Computed values

## ZrHfO4 (Pc), silicon–carbon complex (Si_Hf–C_O), polar orthorhombic phase, Hf and Zr in alternate (001) planes, charge -1, spin 1/2, on the O site with 2 Hf and 2 Zr at a mean 2.19 Å, about C1 symmetry, nucleus: O with 1 Si at 1.68 Å and 2 Zr at 2.07 to 2.27 Å, 2.64 Å from the atom with the most spin
HSE06 results
remark: this charge is never the stable one
spin-up minus spin-down p occupation in the atom's PAW sphere: 0.022 electrons

## alpha-quartz SiO2 (P3221), Ge on Si's site next to S on O's site, in its lowest form at each charge
HSE06 results
remark: not checked against measurements
formation energy relative to the unstrained crystal at -1.5% hydrostatic volume strain, defect charge 0: 73 meV
formation energy relative to the unstrained crystal at +1.5% hydrostatic volume strain, defect charge 0: -67 meV
formation energy at -2% (001) biaxial strain relative to the unstrained crystal, q = 0: 193 meV
formation energy at +2% (001) biaxial strain relative to the unstrained crystal, q = 0: -170 meV
ΔE_form (-1% strain, uniaxial stress ∥ [100], q = 0, most stable orientation): 31 meV
ΔE_form (+1% strain, uniaxial stress ∥ [100], q = 0, most stable orientation): -68 meV

## initially bare Au(100), after adsorbing 8.9 I per nm², 1.34 nm² cell
r2SCAN+rVV10 results
remark: a rebuilt layer, which a real surface needn't reach
avg. Bader partial charge prior to modification, surface Au binding 1 added I: -0.05 e
mean net atomic charge (Bader) after modification, surface Au with 1 added I neighbors: 0.03 e
mean d(Au–Au) of intact back bonds, pre-modification, surface Au receiving 1 added I: 2.891 Å
avg. Au-Au back bond length, modified surface, intact bonds, surface Au with 1 added I: 2.895 Å

## (111) facet of In2O3 in the bixbyite structure, hydroxylated to 3.4 bridging OH per nm², C atom (in C12H33HfN4; bonded to 3 H and N; C-N 1.48 Å) of reacted Hf(NEtMe)4 (turned into C12H33HfN4 (with H from the slab, on O)), θ = 0.56 nm⁻²
r2SCAN ΔSCF on r2SCAN+rVV10 geometries results
remark: not checked against measurements; other products may be lower
core-level C 1s binding-energy shift relative to C bonded to 3 H and N in gaseous Hf(NEtMe)4, a mean over 4 such atoms: -0.17 eV
initial-state part of the C 1s shift relative to C bonded to 3 H and N in gaseous Hf(NEtMe)4, a mean over 4 such atoms: 0.61 eV
final-state effect on the carbon 1s binding-energy shift relative to carbon bonded to 3 H and N in gas-phase Hf(NEtMe)4, averaged over 4 such sites: -0.78 eV

## the reaction Rh(EtCp)(cod)* + O* → Rh(cyclo[CH2CH2CHCHCH2CHCHCH])(EtCp)* + OH* on Rh(211) precovered with 7.9 O per nm², 1.78 nm² cell, cod: 1,5-cyclooctadiene
harmonic transition-state theory on optB88-vdW//rev-vdW-DF2 results
remark: the same calculation in rev-vdW-DF2 missed its lab check on clean surfaces' barriers; the layer rearranges into a higher form than its reference, and a lower one may exist; may be too fast, as any rise to the separated fragments isn't counted
log10 of the forward rate constant in s⁻¹ at 200 °C, per site at unit coverages: -0.5
log10 of the forward rate constant in s⁻¹ at 300 °C, per site at unit coverages: 1.7
log10 of the forward rate constant in s⁻¹ at 400 °C, per site at unit coverages: 3.3

## SrF2 (Fm-3m), fluorite-type structure, in shear on (001) along [110], other stresses relaxed
r2SCAN results
shear modulus G at small strain: 33 GPa

## the reaction Ru(EtCp)2* → Ru(cyclo[C(CHCH3)CHCHCHCH])(EtCp)* + H* on Al-terminated RuAl(100) precovered with 13.6 H per nm², 1.61 nm² cell
harmonic transition-state theory on r2SCAN+rVV10//rev-vdW-DF2 results
remark: the same calculation in rev-vdW-DF2 missed its lab check on clean surfaces' barriers; may be too fast, as any rise to the separated fragments isn't counted
log10(k_f/s⁻¹) at 200 °C: -2.8
log10(k_f/s⁻¹) at 300 °C: -0.2
log10(k_f/s⁻¹) at 400 °C: 1.7

## bare θ-TaN(0001), ending in Ta, ordered monolayer of the carboxylic acid C11H5F17O2 (R-COOH → RCOO* + ½ H2, R = 1H,1H,2H,2H-perfluorodecyl)
BEEF-vdW on rev-vdW-DF2 geometries results
remark: not checked against measurements; the uncoated surface has a lower, rebuilt form; a small difference, which magnifies errors; at one density or more, a carboxylate has bent over, and binds through its carbon too
grafting energy per additional molecule between grafting densities of 2.69 and 3.36 nm⁻² (negative = favourable): -4.1 eV
grafting energy per additional molecule between grafting densities of 3.36 and 3.84 nm⁻² (negative = favourable): -0.4 eV

## anatase (TiO2), indium-for-titanium substitution (In_Ti)
G0W0@r2SCAN + r2SCAN relaxation energies results
remark: a charge may not be stable; the host's gap is unsure; the carriers probably lie mostly on the host's atoms; not converged with the cell's size; not checked against measurements
(3+/2+) defect level above the top of the valence band: 0.85 eV

## bare Cu(110) surface, ordered monolayer of the carboxylic acid C19H38O2 (R-COOH → RCOO* + ½ H2, R = octadecyl), 1-molecule cell, 3.72 molecules/nm²
BEEF-vdW on rev-vdW-DF2 geometries results
remark: not checked against measurements; a thicker slab binds a little more weakly
grafting energy per molecule from the vapour onto the ungrafted surface (favourable when negative): -2.23 eV

## SiCl4* → SiCl3* + Cl* step on Ni/Si-terminated NiSi(111) carrying 1.3 preadsorbed N,N'-diisopropylacetamidinate (iPr-amd) ligands per nm², 1.54 nm² cell, iPr-amd: N,N'-diisopropylacetamidinate
harmonic transition-state theory on rev-vdW-DF2 results
remark: this method missed its lab check on clean surfaces' barriers; DFT didn't follow the whole path; may be too fast, as any rise to the separated fragments isn't counted
log10(k_f/s⁻¹) at 200 °C: 6.5
log10(k_f/s⁻¹) at 300 °C: 7.4
log10(k_f/s⁻¹) at 400 °C: 8.1
log10(s_r) at 300 °C, with s_r the reactive sticking coefficient without blocking by the layer: -4.5

## MoSi2 (I4/mmm), vacancy-mediated migration of palladium, occupying the Mo lattice site, associated with a missing Mo atom
optB86b-vdW on r2SCAN geometries results
remark: not checked against measurements; may not be converged with the cell's size
vacancy–solute binding energy, positive for attraction: 0.25 eV

## NH2- and H-passivated Si(100)-2×1 (one of each per dimer, NH2 lining one side of the row and H the other), F atom (in F4S, which has no bond to the surface; bonded to S; one of 2 alike) of reacted SF6 (split into F4S (with no bond to the surface) and 2 × F (on Si)), θ = 0.85 nm⁻²
PBEsol ΔSCF on r2SCAN+rVV10 geometries results
remark: not checked against measurements; other products may be lower; less sure, as electrons probably drifted into a level that the hole pulls down
F 1s BE shift (reference: F attached to S in SF6 vapor): -2.57 eV

## the gas-phase ligand exchange TiHCpCl2 + BH3 → TiH2CpCl + BH2Cl
ωB97X-D3(BJ) results
length of the newly formed Ti–H bond in the first product: 1.68 Å
Mayer bond index for the Ti-H bond formed in the first product: 0.94
Hirshfeld partial charge on the Ti atom of the first product: 0.34 e

## indium zinc oxide (amorphous, 1 In per 2 Zn), O atom (neighbours In at 2.13 Å (which has 6 O), In at 2.17 Å (5 O), In at 2.27 Å (6 O), In at 2.27 Å (6 O)), pristine, quenched model 3, 1 eV broadening, energies calibrated against the measured ZnO peak
LAK with a full core hole on r2SCAN geometries results
remark: not checked against measurements; a learned potential made the glass
peak absorption cross section at the oxygen K edge (1st peak out of 3): 1.05 Mb
peak absorption cross section at the oxygen K edge (2nd peak out of 3): 0.99 Mb
O K-edge XANES intensity at the top of peak 3 of 3 (as a cross section): 0.37 Mb

## the gas-phase ligand exchange Ta(CH3)3Cl2 + Ga(CH3)3 → Ta(CH3)4Cl + Ga(CH3)2Cl
r2SCAN-D4//ωB97X-D3(BJ) results
remark: not checked against measurements; a lower saddle may exist
enthalpy of the singlet transition state for step 1 of 2 relative to the separated reactants at 298 K: 11.7 kJ mol⁻¹